When Ti12BCSi4 (space group P-62m) (+1.6% biaxial strain in the (0001) plane) is calculated with DFT (PBE), the lattice constant a is 6.866 Å, the lattice constant c is 6.499 Å, the density is 4.440 g/cm³, the mean distance to the nearest neighbour is 2.488 Å, the shortest distance from Si to its first shell of neighbours is 2.651 Å and the longest distance from Si to its first shell of neighbours is 2.681 Å.

We ran PBE+U on EuCo₅As₃ (space group Cmcm) and found that its formation energy is -0.4 eV/atom.

When ordered TlBr₀.₅I₀.₅ (space group P4/mmm) is calculated with BLYP, the mean electron effective mass is 0.39 m_e.

We ran PBEsol+D3(BJ) on tellurium dibromide (space group P4₂/mnm) and found that its mean electron effective mass is 0.40 m_e.

When ordered Mg₀.₈Zn₀.₂O (space group I4/mmm) is calculated with DFT (PBEsol), the lattice constant a is 2.990 Å, the lattice constant c is 21.12 Å, the density is 4.269 g/cm³ and the mean distance to the nearest neighbour is 2.103 Å.

We ran DFT (PBEsol) on BCT-zinc(II) oxide and found that its lattice constant a is 5.528 Å, its lattice constant c is 3.249 Å, its density is 5.446 g/cm³ and its mean distance to the nearest neighbour is 1.942 Å. Experimentally, ZnO (zincite, P63mc) has a density of 5.675 g/cm³ (at STP).

When Sc₂GaAlO₆ (space group P-6m2) is calculated with HSE03, the calculated smallest direct gap is 4.879 eV.

We ran PET-OMAD-S (machine-learned potential) on IrNiSi₂ (space group Pmm2) (+2% biaxial strain in the (001) plane) and found that its energy relative to the unstrained cell is 10.07 meV/atom and its mean in-plane stress, positive in tension is 6.325 GPa.

When K2SbNbO6 (space group Pm) is calculated with r²SCAN+rVV10, the hole mass (harmonic mean over directions) is 1.260 m_e.

When NbSi₄C₃Ge₂ (space group P3m1) is calculated with DFT-LDA, the density of states within about 0.2 eV of the Fermi level is 0.320 states/eV per atom.

We ran PET-OMat-S (machine-learned potential) on Cr₃TaNb₂C₆ (space group P-6) and found that its elastic constant C44 is 115.5 GPa.

When silicon dioxide (space group Pna2₁) is calculated with non-SCC DFTB (tight binding), the lowest optical phonon at the zone centre (negative if imaginary) is 96.98 cm⁻¹.

When GdHgAl (space group P6₃/mmc) is calculated with DFT (PBE), the net magnetic moment is 2.5 μB/atom.

When Sr₃SnTi₂O₉ (space group P-3m1) is calculated with optB86b-vdW, the mean electron effective mass is 1.16 m_e.

When PbGe (space group I-4m2) is calculated with rSCAN, the density of states within about 0.2 eV of the Fermi level is 0.504 states/eV per atom and the mean Fermi velocity is 11.76 10⁵ m/s.

When Ta₃W₂Pt₅ (space group P4/mmm) is calculated with DFT (PBE), the density of states within about 0.2 eV of the Fermi level is 0.691 states/eV per atom.